| compound | system | method | result |
|---|---|---|---|
| RhCo | film, in (100) orientation,, thickness ≈ 8 Å, indexed as {0001} in the underlying hexagonal cell, Ru substituted for the outermost Co | PBE | work function 5.22 eV |
| Bi2Se2Te | 2D sheet | PBE | electron affinity 4.87 eV |